Simulation summary

When Si₈CGe₇ [C2] is calculated with DFT (r2SCAN), the me* is 0.28 m_0.
When ScB₇N₈ [Cm] (ε_[010] = +3%, uniaxial) is calculated with DFT (LDA), the me* is 1.06 m_0.
We ran DFT (LDA) on scandium aluminate [R3c] (remark: doubtful) and found that its me* is 2.73 m_0.
When Al₂AsSb [P4̄m2] is calculated with DFT (PBE), the me* is 0.14 m_0.
When In₂AlGaO₆ [R3] is calculated with DFT (PBE), the me* is 0.22 m_0.
We ran DFT (r2SCAN) on monoclinic lanthanum tantalate (uniaxial ε_[010] = +1%, ε⊥ = 0) (remark: doubtful) and found that its me* is 0.97 m_0.
When BaFe₂TiO₆ [R3] (ε_[0001] = +2%, uniaxial) is calculated with SCAN (remark: doubtful), the me* is 5.92 m_0.
When Ruddlesden–Popper Sr₃Ti₂O₇ (+2% (001) biaxial strain) is calculated with AM05, the me* is 0.61 m_0.